When Sc3Zn4In2 [C2/m] is calculated with r2SCAN, the elastic modulus c44 is 51.0 GPa, the elastic modulus c55 is 46.9 GPa, the elastic modulus c66 is 57.1 GPa, the elastic modulus c15 is 16.6 GPa, the elastic modulus c25 is 3.9 GPa and the elastic modulus c35 is 2.4 GPa.

We ran r2SCAN on Ti2VAu [Ama2] and found that its N(E_F) including spin-orbit coupling is 0.63 per eV per atom.

We ran r2SCAN on V3Rh4Ge [P21] and found that its V 3d orbital occupancy per atom is 3.8, its band center ε_3d − E_F of occupied V states is -2.37 eV, its Rh 4d orbital occupancy per atom is 8.3, its band center ε_4d − E_F of occupied Rh states is -3.40 eV, its Ge 4s orbital occupancy per atom is 1.4 and its band center ε_4s − E_F of occupied Ge states is -9.97 eV.

We ran r²SCAN+rVV10 on Na3La2CeTe6 [C2/m] and found that its electric field gradient V_zz at La is 1.51 ×10²¹ V/m², its electric field gradient asymmetry η at the lanthanum nucleus is 0.03, its magnitude of C_Q(La) is 7.52 MHz and its highest NQR transition frequency for La is 1.61 MHz.

When Mn2Am2O7 [Fd-3m] is calculated with r²SCAN+U, the V/N is 11.8 Å³/atom.

When Ag2Sn2Bi [P4/mbm] is calculated with r2SCAN, the electric field gradient V_zz at Ag is -3.00 ×10²¹ V/m², the electric field gradient asymmetry η at the silver nucleus is 0.93, the electric field gradient V_zz at Sn is -8.77 ×10²¹ V/m², the electric field gradient asymmetry η at the tin nucleus is 0.42, the electric field gradient V_zz at Bi is -3.68 ×10²¹ V/m² and the electric field gradient asymmetry η at the bismuth nucleus is 0.00.

When GaPt4Fe3 [Pmmm] is calculated with r2SCAN, the ⟨V_Bader⟩(Fe) is 10.0 Å3, the ⟨V_Bader⟩(Pt) is 18.0 Å3 and the ⟨V_Bader⟩(Ga) is 11.0 Å3.

When Mn3La2Si5 [P-1] is calculated with r2SCAN, the average La Bader charge is 1.43 e, the average Mn Bader charge is 0.25 e and the average Si Bader charge is -0.72 e.

When Sc4O [Cmce] is calculated with r2SCAN, the V/N is 19.4 Å³/atom.

We ran HSE06 on LaInBi2 [P4/mmm] and found that its theoretical band gap in the presence of spin-orbit coupling is 0.00 eV.

When C7H10N2O2 [P-1] is calculated with r²SCAN+rVV10, the formation energy is -0.31 eV/atom.

When WIn2CeO8 [Cmmm] is calculated with r2SCAN, the formation energy is -2.43 eV/atom.

When In2PtZr6 [P-62m] is calculated with r2SCAN, the average Zr Bader charge is 0.97 e, the average Pt Bader charge is -2.60 e and the average In Bader charge is -1.60 e.

We ran r²SCAN+rVV10 on BiLa7Br12 [R-3m] and found that its first-neighbor distance r(La–Br) is 3.05 angstrom and its first-neighbor distance r(La–Bi) is 3.50 angstrom.

We ran r²SCAN+U on FeLaGe2O7 [P21/c] and found that its ⟨V_Bader⟩(La) is 17.6 Å3, its ⟨V_Bader⟩(Fe) is 8.7 Å3, its ⟨V_Bader⟩(Ge) is 7.9 Å3 and its ⟨V_Bader⟩(O) is 14.4 Å3.

We ran r²SCAN+rVV10 on AgCe2Na3Se6 [C2/m] and found that its band center ε_4p − E_VBM of occupied Se states is -1.75 eV.